gas-phase reaction Mo(NEt2)4 → Mo(NHEt)(NEt2)3 + C2H4 / PBE0-D3(BJ) (remark: not checked against measurements) / activation enthalpy at 298 K (one step) 268.7 kJ/mol / activation entropy at 298 K and 1 bar (one step) 2 J/(mol K)
gas-phase reaction SiMe3(OEt) → SiMe3(OH) + C2H4 / ωB97M(2)//PBE0-D3(BJ) (remark: not checked against measurements) / activation enthalpy at 298 K (one step) 268.5 kJ/mol
gas-phase protolysis WH2Cp2 + HCOOH → WH(HCOO)Cp2 + H2 / r2SCAN-D4//ωB97X-D3(BJ) (remark: the same calculation in ωB97M-V missed its lab check on activation energies) / activation enthalpy at 298 K (from separated reactants, singlet path) 135.2 kJ/mol
gas-phase reaction Mo(OMe)4 → MoH(OMe)3 + HCHO / CCSD(T)//PBE0-D3(BJ) (remark: not checked against measurements; the saddle lies below the separated products; a ground state's spin is unsure; the products need a change of spin) / activation enthalpy at 298 K (one step) 70.9 kJ/mol